{"formula": "CrTeI", "sg": "Pmmn", "xc": "r²SCAN+rVV10", "exfoliation energy [meV/Å^2]": 16.0, "exfoliation energy [meV/atom]": 57, "density of states D(EF) of the free-standing layer [per eV per atom]": 0.14, "VB–CB overlap (monolayer) [eV]": 0.19, "work function W of the 2D sheet [eV]": 5.50}
{"formula": "YOF (yttrium oxide fluoride)", "sg": "P21/c", "case": "(100) face, top layer F, then Y, from the bulk band edges", "xc": "r²SCAN", "conduction band minimum below the vacuum level [eV]": 1.62}